First-principles data

Br-modified Al(110) (6.7 Br nm⁻² added to the bare surface), recoil ejection of AlBr from the surface, recoil of 3.651 eV along the outward normal given to the entire AlBr group with the ligands it shares with neighbours, 7 Al–Al, 1 Al–Br and 1 Br–Al surface bonds, Al 2.24 Å beneath the top atom, cell area 0.90 nm², 0 K, one trajectory
functional: r²SCAN molecular dynamics
Δz of AlBr at 195.98 fs: 3.50 Å
Δz of AlBr at 246.62 fs: 4.03 Å
Δz of AlBr at 305.06 fs: 4.51 Å